Simulation summary

crystal  space group  case  method  remark  result
R3m-structured InGaZnO₄ with 4.9×10²⁰ Zr atoms per cubic centimeter in place of 4% of its In atoms  -  crystal with Ga and Zn in separate layers, periodic array of neutral dopants, at the undoped r2SCAN lattice, no spin-orbit coupling  LAK on r2SCAN geometries  not checked against measurements  EF − EC 0.750 eV
amorphous In-Ga-Zn oxide (In:Ga:Zn = 4:2:3)  -  In atom (neighbours O at 2.17, 2.18, 2.21, 2.21, 2.29 and 2.30 Å; nearest metal Zn at 3.02 Å; 7.31 Å from the defect) at an O vacancy holding one H (charge 0; as H on metal; the missing O was bonded to 3 In; nearest metals In at 2.1 Å, In at 2.2 Å, In at 2.3 Å, Ga at 3.0 Å and Zn at 3.4 Å)  LAK on r2SCAN geometries  not checked against measurements; a learned potential made the glass; it may ionize in a larger cell; the isotropic part lacks core polarization; this form is never the stable one in HSE06  ¹¹⁵In Fermi contact hyperfine coupling 87.0 MHz; smallest-magnitude principal value of the ¹¹⁵In hyperfine tensor 86.0 MHz; ¹¹⁵In hyperfine coupling tensor principal component (intermediate in magnitude) 86.0 MHz; principal ¹¹⁵In hyperfine coupling constant of greatest magnitude 89.0 MHz
zinc blende GeSi  F-43m, No. 216  fluorine–oxygen complex (Fᵢ–Oᵢ), an ordered alloy, charge 0, spin 1/2, about Cs symmetry  PBEsol on HSE06 geometries  this charge is never the stable one; sensitive to the k-mesh  net spin magnetization summed over all F sites 0.01 electrons; net spin magnetization summed over all Ge sites 0.56 electrons; net spin magnetization summed over all O sites 0.03 electrons; net spin magnetization summed over all Si sites 0.40 electrons
reaction HI* → H* + I* on Al/Co-terminated CoAl(110) precovered with 3.3 I per nm²  -  0.91 nm² cell  r2SCAN+rVV10//rev-vdW-DF2  the same calculation in rev-vdW-DF2 missed its lab check on clean surfaces' barriers; the saddle is mainly another motion than the bond's breaking; the slab's lower magnetic state isn't used; the clean surface's value is doubtful  transition-state destabilization relative to the clean surface, both energies referenced to the gas (positive = less stable) -0.16 eV
product-side complex on the gas-phase ligand-exchange pathway from GeCl₂(CH₃)₂ + Al(CH₃)₃ to GeCl(CH₃)₃ + Al(CH₃)₂Cl  -  singlet  PBE0-D3(BJ)//ωB97X-D3(BJ)  not checked against measurements  enthalpy relative to the separated reactants at 298 K -141.4 kJ/mol
amorphous 1:2:1 indium-gallium-zinc oxide  -  O atom (bonded to 1 In and 2 Ga at 1.82 to 2.10 Å) (the 2nd highest in coupling of 3 such), defect-free, quenched sample 5  r2SCAN with semicore states  such values missed their lab check; a learned potential made the glass  C_Q(¹⁷O) 5.49 MHz
AlSb (F-43m) with Mg on 1.56% of the Al sites (2.7×10²⁰ cm⁻³)  -  periodic array of neutral dopants, at the undoped r2SCAN+rVV10 lattice, no spin-orbit coupling  TASK on r2SCAN geometries  the same calculation in HSE06 missed its lab check  optical m* for p-type carriers 0.418 mₑ; unscreened plasma frequency 0.940 eV
MgO₂Zn  Pmc2₁, No. 26  substitutional platinum impurity at the magnesium site (Pt_Mg), an ordered alloy  r2SCAN with HSE06 band edges  spin-orbit coupling matters here, and is left out; less sure for a partly filled d or f shell; a charge may not be stable; the host's gap may be too narrow  charge-state transition level (-/2-) referenced to the VBM 3.60 eV; charge-state transition level (-/2-) under the CBM 0.26 eV
hydroxylated rutile SnO₂(110) with 4.7 terminal and 4.7 bridging OH per nm²  -  Si atom (in Cl5Si2; bonded to 3 Cl and Si) of the adsorbed product of the step O-H* + Si2Cl6 → O-Si(SiCl3)Cl2* + HCl (SiCl3 = trichlorosilyl), coverage 0.78 per nm²  r2SCAN ΔSCF on r2SCAN+rVV10 geometries  its lab check passed, but had no case like this; the product may have lower forms  Si 2p3/2 core ionization energy (relative to the vacuum level of the surface with no adsorbate, calibrated using one experimental peak) 107.95 eV
oxygen vacancy close to the interface between nitrided SiO₂ and Si(001)  -  5.4 Å into the amorphous SiO2 from interface 1, at a site bonded to 2 Si  DFT-HSE06  one site in one model  net spin moment, q = 0 0.00 μB; shortest Si–Si internuclear distance across the vacancy with defect charge q = 0 2.39 Å
α-cristobalite SiO₂(101) with a surface fluorine density of 4.9 nm⁻²  -  etch step (*O)3SiF + CF3(g) → (*O)2SiF(CF3) + *O• (CF3• breaking the Si-O back bond, from the Si side), 1.63 nm² cell  rev-vdW-DF2//r2SCAN+rVV10  r2SCAN+rVV10 missed its lab check on barriers; a lower path may exist; semilocal DFT tends to lower or remove radicals' barriers  barrier height ΔE‡ above the adsorbed pre-reaction complex 2.30 eV; ΔETS vs. isolated reactants 2.15 eV; reverse activation barrier 0.03 eV; overall reaction barrier, taken as the greatest climb from any state to one after it 2.30 eV
zinc-blende InP  F-43m  Se on P's site next to a vacancy of P, charge +1, spin 1/2, about C1 symmetry, nucleus: P with 4 In at 2.54 to 2.57 Å, 6.46 Å from the atom with the most spin  DD-PBE0 on HSE06 geometries  this charge is never the stable one  N↑ − N↓ in the atom's Voronoi cell 0.060 electrons
intermediate INT1 of aqueous-phase Si–N bond scission by HF₂⁻ in the Si3N4 model cluster SiF₃-N(SiH₃)₂  -  4 further explicit waters, etchant at 1 mol/L, associative path; at this point: adduct  ωB97M-V/SMD//B3LYP-D4  -  Wiberg bond index (WBI) for the Si-N bond to the departing group 0.75; IAO net charge q(Si) of the central atom 1.98 e; intrinsic atomic orbital (IAO) charge of the departing nitrogen -1.33 e
amorphous 1:3:2 indium-gallium-zinc oxide  -  Ga atom (bonded to 4 O; 3.20 Å from the defect) (the lower in coupling of 2 such) at an O vacancy holding one H (charge +1; as H on metal; the missing O was bonded to 3 Ga; nearest metals Ga at 1.8 Å, Ga at 1.8 Å, Ga at 3.3 Å, Ga at 3.4 Å and Ga at 3.4 Å)  DFT-r2SCAN  such values missed their lab check; a learned potential made the glass  gallium-71 quadrupolar coupling C_Q -18.9 MHz; ηQ 0.71
zinc-blende InAs  F-43m  Gd on In's site, neutral  HSE06 (partly with r2SCAN force constants) + T-matrix and Boltzmann transport  the same calculation in r2SCAN missed its lab check  lattice thermal conductivity (LTC) with 1 × 10^17 defects/cm^3 at room temperature 27.2 W/(m·K); phonon thermal conductivity at room temperature and a defect density of 1 × 10¹⁸ cm⁻³ 26.5 W/(m·K); lattice thermal conductivity at room temperature for a defect concentration of 1 × 10¹⁹ cm⁻³ 22.2 W/(m·K); lattice thermal conductivity κL (300 K, 1e20 defects/cm³) 13.7 W/(m·K); κL at room temperature with 1 × 10²¹ defects/cm³ 6.72 W/(m·K)
pristine Mo(110)  -  band of the wag of CH2 bonded to C and three Mo (one mode per cell) at the reacting site after the step ZnEt2 → ZnEt* + Et*, 1.1 nm² cell  DFT-PBEsol  not checked against measurements; the product may have lower forms  out-of-plane IR intensity per cell 1.0 km/mol
N diffusion along the Σ7 (321)[-111] symmetric tilt grain boundary in bcc Ta  -  -  DFT-PBEsol  the same calculation in r2SCAN missed its lab check  substitutional nitrogen energy relative to the most stable nitrogen state there 1.36 eV; relative stability of the N interstitial (energy above the lowest-energy N state there) 0.00 eV
amorphous 2:1:3 indium-gallium-zinc oxide  -  In atom (bonded to 5 O at 2.09 to 2.25 Å), defect-free, quenched sample 4  r2SCAN with semicore states  such values missed their lab check, which had only other elements; a learned potential made the glass; the sign means little, as η is near 1  C_Q(¹¹⁵In) 172 MHz
c-BN  -  vacancy–hydrogen complex (V_B–Hᵢ), charge 0, spin 1, about C3v symmetry, nucleus: N with 4 B at 1.56 to 1.58 Å, 2.46 Å from the atom with the most spin, mean of 6 alike  PBEsol on HSE06 geometries  -  ¹⁴N isotropic hyperfine coupling constant 2.50 MHz; axial part b of the ¹⁴N hyperfine interaction (A∥ = a_iso + 2b) 1.31 MHz; quadrupolar coupling constant CQ for nitrogen-14 0.23 MHz; N↑ − N↓ in the atom's Voronoi cell 0.042 electrons
2H-AlN  -  magnesium–magnesium complex (Mg_Al–Mg_Al), charge 0, spin 1, about Cs symmetry, nucleus: Mg with 4 N at 1.97 to 2.29 Å, part of the defect, 2.02 Å from the atom with the most spin  DD-PBE0 on HSE06 geometries  -  e²qQ/h for ²⁵Mg 22.8 MHz; N↑ − N↓ in the atom's Voronoi cell 0.029 electrons
amorphous 4:1:1 indium-gallium-zinc oxide  -  In atom (bonded to 6 O at 2.10 to 2.41 Å), defect-free, quenched sample 6  LAK on r2SCAN geometries  such values missed their lab check, which had only other elements; a learned potential made the glass  C_Q(¹¹⁵In) 196 MHz
amorphous InGaZnO4  -  In atom (neighbours O at 2.11, 2.13, 2.17 and 2.23 Å; H at 1.79 Å; nearest metal Zn at 3.02 Å; 1.79 Å from the defect) at an O vacancy with one H 2.3 Å away (charge -1; as H on metal; the missing O was bonded to 3 In and 1 Ga; the metals nearest to the vacant site are In at 1.9 Å, In at 1.9 Å, Ga at 2.1 Å, In at 2.6 Å and Ga at 3.6 Å)  DFT-r2SCAN  such values missed their lab check, which had only other elements; a learned potential made the glass; it may ionize in a larger cell; metals trap two of the electrons, and in HSE06 such forms are almost never as stable as charge +1  C_Q(¹¹⁵In) 243 MHz; ηQ 0.78
amorphous 1:4:1 indium-gallium-zinc oxide  -  O atom (neighbours Ga at 1.84 Å (which has 4 O), Zn at 1.98 Å (4 O), Zn at 2.09 Å (4 O), Zn at 2.16 Å (4 O)), defect-free, quenched sample 8, 1 eV broadening, energy scale calibrated to ZnO's measured peak  r2SCAN with half a core hole  not checked against measurements; a learned potential made the glass  peak absorption cross section at the oxygen K edge (1st peak out of 3) 1.14 Mb; σ_abs at O K-edge peak 2 of 3 1.22 Mb; maximum cross-section of the 3rd of 3 peaks in the O K-edge absorption spectrum 0.40 Mb
Al₃Sc  Pm-3m, No. 221  unsupported (110) film with a thickness of 1.3 nm, made, 9 atomic layers, both faces Al-terminated, with 4.2 N atoms/nm² adsorbed in an ordered layer on the top face, 300 K, current along [001]  PBEsol on rescaled r2SCAN geometries  not checked against measurements  ballistic conductance divided by width (Gb/W) 7.93 G₀/nm; area-normalized ballistic conductance 0.474 ×10¹⁵ S/m²; per-area ballistic conductance ratio (G/A)/(G/A)_bulk 0.811; (σ/τ)/(σ/τ)_bulk at equal constant τ 0.504; ballistic conductance normalised by that of the bare film for the same transport direction 0.758
O vacancy in the interfacial region of orthorhombic HfO₂(100) on amorphous SiO₂  -  0.7 Å into the orthorhombic HfO2 from interface 1, at a site bonded to 2 Hf, Fermi level at the VBM of orthorhombic HfO2, against O2 molecules  HISS  one site in one model; a lower state of another sort isn't counted; not checked against measurements  ΔEf, charge state +2 -3.76 eV
Nb(110) + 1.1 H/nm² (adsorbed on the bare surface)  -  0.92 nm² cell  r2SCAN+rVV10  this method missed its lab check on level shifts  work function Φ 4.66 eV; modification-induced work function change, ΔΦ -0.03 eV
zinc blende AsGa  F-43m, No. 216  tin–vacancy complex (Sn_Ga–V_Ga), charge 0, spin 1, about Cs symmetry  DD-PBE0 on HSE06 geometries  probably depends on the cell's size  net spin magnetization summed over all As sites 1.70 electrons; net spin magnetization summed over all Ga sites 0.30 electrons; net spin magnetization summed over all Sn sites 0.01 electrons
clean monoclinic HfO₂(-111) surface  -  F atom (in F4W; bonded to W, and to Hf of the surface; F-W 2.25 Å, F-surface Hf 2.06 Å) of the adsorbed product of the step WF5* → WF4* + F* (earlier: WF6 dissociates at its bond to F), coverage 0.76 per nm²  r2SCAN on r2SCAN+rVV10 geometries  the product may have lower forms  ground-state q_Bader(F) -0.76 e; q_Bader(F) with the core hole (hole charge included) -0.02 e; Bader electron gain ΔN of the adsorbate in response to core ionization (overestimates the transferred charge) 0.31
Si₂N₂O film on the Si(001) substrate  -  N atom (bonded to 3 Si at 1.74 to 1.80 Å; 1.5 Å from the defect's centre; 4.6 Å into the amorphous Si2N2O from the interface) at an N vacancy (charge +1; 4.6 Å into the amorphous Si2N2O from the interface) in a stack  PBEsol ΔSCF on HSE06 geometries  atoms' shifts narrowly missed their lab check; one small model of the interface  N 1s chemical shift relative to the same atom in the absence of the defect 1.02 eV; N 1s initial-state shift referenced to the same atom without the defect 1.19 eV; final-state relaxation contribution to the N 1s BE shift vs. the same atom with no defect -0.17 eV
wurtzite ZnO  P63mc  In on Zn's site next to a vacancy of Zn, net spin 2 μB at charge +1 and 1 μB at charge 0  HISS  this method missed its lab check  charge-state transition level (+/0) referenced to the VBM 0.97 eV; charge-state transition level (+/0) under the CBM 2.49 eV
bixbyite In₂O₃  -  substitutional nitrogen impurity at the oxygen site (N_O), charge -1, no free-carrier scattering, 1e20 defects/cm³  HSE06 (partly with r2SCAN force constants) + T-matrix and Boltzmann transport  the same calculation in r2SCAN missed its lab check on dopants that give free carriers; the defect's scattering is probably a little low  lattice thermal conductivity at room temperature with defect scattering from force-constant changes only 12.5 W/(m·K)
surface reaction Al(CH₃)₃* → Al(CH₃)₂* + CH₃* over Al-terminated θ-CuAl₂(001) pre-covered by 2.2 adsorbed dmap per square nanometre  -  1.83 nm² cell, dmap: 1-dimethylamino-2-propoxide  harmonic transition-state theory on RPBE//rev-vdW-DF2  the surface itself rearranges; the layer rearranges into a higher form than its reference, and a lower one may exist; getting through the layer probably has a higher barrier  log10(k_rev/s⁻¹) at 300 °C, per site at unit coverages 12.1